Computed values

- Mo(CO)6 adsorbed on bare TiN(111), ending in Ti, coverage 1.08 per nm², intact: rev-vdW-DF2 d_min(Mo_ads-Ti_surf) 2.68 Å